First-principles data

Compound & Case & Functional & Remark & Result \\
\hline
initially bare α-quartz SiO2(0001), closed by siloxane bridges, after adsorbing 7.0 HF per nm² & 1.44 nm² cell & r2SCAN+rVV10 & a rebuilt layer, which a real surface needn't reach & average Bader charge on added F atoms coordinated to 1 Si -0.87 e; mean bonded F-Si interatomic distance, added F attached to 1 Si 1.580 Å \\
HCl/m-ZrO₂(-111) at a coverage of 6.8 HCl per nm², starting from the clean surface & surface area of 1.33 nm² per cell & r2SCAN+rVV10 & a rebuilt layer, which a real surface needn't reach & average Bader charge on added H atoms coordinated to 1 O 0.63 e; mean bonded H-O interatomic distance, added H attached to 1 O 0.990 Å \\
Si(110), with one H on each top Si atom, after adsorbing 6.4 H per nm² & 1.25 nm² cell & r2SCAN+rVV10 & a rebuilt layer, which a real surface needn't reach & average Bader charge on added H atoms coordinated to 1 Si -0.67 e; mean bonded H-Si interatomic distance, added H attached to 1 Si 1.488 Å \\
initially bare InP(110), after adsorbing 12.2 H per nm² & 1.47 nm² cell & r2SCAN+rVV10 & a rebuilt layer, which a real surface needn't reach & average Bader charge on added H atoms coordinated to 1 In -0.36 e; mean bonded H-In interatomic distance, added H attached to 1 In 1.733 Å \\
rearranged form of bare C54-TiSi2(001), after adsorbing 7.7 Cl per nm² & surface area of 1.57 nm² per cell & r2SCAN+rVV10 & a rebuilt layer, which a real surface needn't reach & mean Bader charge (added Cl bonded to 1 Si and 1 Ti) -0.68 e; mean Cl-Ti bond length (added Cl bonded to 1 Si and 1 Ti) 2.499 Å; mean Cl-Si bond length (added Cl bonded to 1 Si and 1 Ti) 2.323 Å \\
initially bare TiN(100), after adsorbing 16.8 H per nm² & 0.71 nm² cell & r2SCAN+rVV10 & a rebuilt layer, which a real surface needn't reach & average Bader charge on added H atoms coordinated to 1 N 0.41 e; mean bonded H-N interatomic distance, added H attached to 1 N 1.019 Å \\
amorphous HfO₂ surface with an initial OH density of 6.7 nm⁻², after uptake of 3.3 HF nm⁻² & surface area of 1.20 nm² per cell & r2SCAN+rVV10 & a rebuilt layer, which a real surface needn't reach; one patch of a glass that a learned potential made & average Bader charge on added H atoms coordinated to 1 O 0.63 e; mean bonded H-O interatomic distance, added H attached to 1 O 0.975 Å \\
molybdenum (110) surface, bare before adsorption, with 4.8 × 10¹⁴ Br atoms/cm² adsorbed & surface area of 0.84 nm² per cell & r2SCAN+rVV10 & - & average Bader charge on added Br atoms coordinated to 3 Mo -0.56 e; mean bonded Br-Mo interatomic distance, added Br attached to 3 Mo 2.700 Å \\
initially clean (0001) facet of α-phase Al₂O₃ with HF adsorbed to a surface density of 2.9 × 10¹⁴ molecules/cm² & surface area of 1.37 nm² per cell & r2SCAN+rVV10 & - & average Bader charge on added F atoms coordinated to 1 Al -0.88 e; mean bonded F-Al interatomic distance, added F attached to 1 Al 1.649 Å \\
rearranged form of fluorinated rutile TiO2(110), with terminal F and bridging F, after replacing 0.9 O per nm² by 2 F each & surface area of 1.15 nm² per cell & r2SCAN+rVV10 & sensitive to the slab's thickness & average Bader charge on added F atoms coordinated to 1 Ti -0.56 e; mean bonded F-Ti interatomic distance, added F attached to 1 Ti 1.732 Å \\
HBr-treated bixbyite In₂O₃(111) (bare before treatment, 0.6 HBr/nm² adsorbed) & surface area of 1.78 nm² per cell & r2SCAN+rVV10 & - & average Bader charge on added H atoms coordinated to 1 O 0.59 e; mean bonded H-O interatomic distance, added H attached to 1 O 0.964 Å \\
Si0.5Ge0.5(100)-(2×1), with one H on each dimer atom, after adsorbing 0.8 O per nm² & 1.23 nm² cell & r2SCAN+rVV10 & a rebuilt layer, which a real surface needn't reach; one random arrangement of the alloy & average Bader charge on added O atoms coordinated to 2 Si -1.70 e; mean bonded O-Si interatomic distance, added O attached to 2 Si 1.647 Å \\
initially bare Ru(0001), after adsorbing 7.9 N per nm² & 0.76 nm² cell & r2SCAN+rVV10 & - & mean Bader charge (added N bonded to 3 Ru, in an hcp hollow) -0.82 e; mean N-Ru bond length (added N bonded to 3 Ru, in an hcp hollow) 1.919 Å \\
copper (111) surface, bare before adsorption, with 1.5 × 10¹⁴ Cl atoms/cm² adsorbed & surface area of 0.66 nm² per cell & r2SCAN+rVV10 & - & average Bader charge of added Cl at an fcc hollow site, bonded to 3 Cu -0.55 e; average distance between an added Cl atom in an fcc hollow and its 3 bonded Cu neighbors 2.354 Å \\
AlN (0001) face bearing NH₃ on one in four first-layer Al atoms and NH₂ on all the others, once Br has displaced 1.0 NH₂/nm² & surface area of 1.00 nm² per cell & r2SCAN+rVV10 & the polar slab has an unscreened field & average Bader charge on added Br atoms coordinated to 1 Al -0.78 e; mean bonded Br-Al interatomic distance, added Br attached to 1 Al 2.450 Å \\
initially bare wurtzite ZnO(10-10), after adsorbing 4.5 HF per nm² & 1.34 nm² cell & r2SCAN+rVV10 & a rebuilt layer, which a real surface needn't reach & average Bader charge on added F atoms coordinated to 3 Zn -0.78 e; mean bonded F-Zn interatomic distance, added F attached to 3 Zn 2.045 Å \\
aluminum (110) surface, bare before adsorption, with 26.7 × 10¹⁴ O atoms/cm² adsorbed & surface area of 0.90 nm² per cell & r2SCAN+rVV10 & a rebuilt layer, which a real surface needn't reach & mean q_Bader of added O (bound to 3 Al, at least one of them > 0.6 Å above the O) -1.76 e; average distance between added O and its bonded Al neighbors (3 in all, at least one more than 0.6 Å above it) 1.806 Å \\
clean p(2×2)-reconstructed Ge(100) surface with asymmetric (buckled) dimers after uptake of 1.6 Cl atoms/nm² & surface area of 1.28 nm² per cell & r2SCAN+rVV10 & - & average Bader charge on added Cl atoms coordinated to 1 Ge -0.56 e; mean bonded Cl-Ge interatomic distance, added Cl attached to 1 Ge 2.180 Å \\
GaN(0001) with 75% of the surface Ga atoms terminated by OH and 25% by H₂O, after adsorption of 7.6 HF/nm² & surface area of 1.05 nm² per cell & r2SCAN+rVV10 & a rebuilt layer, which a real surface needn't reach; the polar slab has an unscreened field; the starting surface has a lower form & average Bader charge on added F atoms coordinated to 1 Ga -0.77 e; mean bonded F-Ga interatomic distance, added F attached to 1 Ga 1.841 Å \\
a rearranged form of amorphous InGaZnO4 with OH, after replacing 1.7 OH per nm² by Cl & 1.16 nm² cell & r2SCAN+rVV10 & one patch of a glass that a learned potential made & average Bader charge on added Cl atoms coordinated to 1 Ga -0.62 e; mean bonded Cl-Ga interatomic distance, added Cl attached to 1 Ga 2.158 Å \\
initially bare CoSi2(111), ending in a Si-Co-Si trilayer, after adsorbing 16.4 F per nm² & surface area of 1.10 nm² per cell & r2SCAN+rVV10 & a rebuilt layer, which a real surface needn't reach; r2SCAN+rVV10's magnetism here may be an artefact & average Bader charge on added F atoms coordinated to 1 Si -0.86 e; mean bonded F-Si interatomic distance, added F attached to 1 Si 1.585 Å \\
HBr/MgO(100) (2.8 molecules nm⁻² adsorbed on the clean surface) & surface area of 1.41 nm² per cell & r2SCAN+rVV10 & a rebuilt layer, which a real surface needn't reach & average Bader charge on added H atoms coordinated to 1 O 0.58 e; mean bonded H-O interatomic distance, added H attached to 1 O 0.981 Å \\
initially bare NiAl(110), after adsorbing 13.0 I per nm² & 0.92 nm² cell & r2SCAN+rVV10 & a rebuilt layer, which a real surface needn't reach & mean Bader charge (added I bonded to 1 Al and 1 Ni) -0.58 e; mean I-Ni bond length (added I bonded to 1 Al and 1 Ni) 2.672 Å; mean I-Al bond length (added I bonded to 1 Al and 1 Ni) 2.619 Å \\